Computed values

## Sb2Se2Sn5Te6 (No. 164), gap: HSE06, wavelength: 589, thickness: 500
r2SCAN+rVV10 with independent particles and HSE06's gap, at long wavelengths results
n(0) (IPA): 6.63
Δn(ω→0) in the IPA: 0.309